Calculations on the (001) facet of As2 O1 Sr4 [#139] (top layer Sr, then As) with r2SCAN+rVV10 yield an outer atoms move out from slab middle (Sr) of -0.06 Å.
With r²SCAN, we obtain for the (100) surface of Co5B16 [Pmma] (ending in half a plane of B over B) an outer atoms move out from slab middle (B) of -0.11 Å.
With r²SCAN, we obtain for the (110) facet of Ba1 In3 Rh1 [#65] (top layer a half layer of In, then In and Ba) an outer atoms move out from slab middle (In) of -0.43 Å.
With r2SCAN+rVV10, we obtain for the (110) facet of KF·2H2O [#26] (top layer H, then 2 O) an outer atoms move out from slab middle (H) of 0.12 Å.
With r²SCAN, we obtain for the (100) surface of CaHf2Rh3 [P4/mmm] (ending in half a plane of CaHf2 over 3 Rh) an outer atoms move out from slab middle (Ca) of -0.06 Å and an outer atoms move out from slab middle (Hf) of -0.26 Å.
With r²SCAN, we obtain for the (001) facet of Pb1 Sr1 [#63] (top layer Pb1 Sr1, then Pb1 Sr1) an outer atoms move out from slab middle (Sr) of 0.15 Å and an outer atoms move out from slab middle (Pb) of 0.22 Å.
With r²SCAN, we obtain for the (010) facet of arsenopyrite-type RuSbTe (top layer SbTe, then 2 Ru) an outer atoms move out from slab middle (Te) of 0.07 Å and an outer atoms move out from slab middle (Sb) of -0.04 Å.
With r2SCAN+rVV10, we obtain for the (100) surface of YTe2 [P4/nmm] (ending in half a plane of YTe2 over YTe2) an outer atoms move out from slab middle (Y) of -0.57 Å.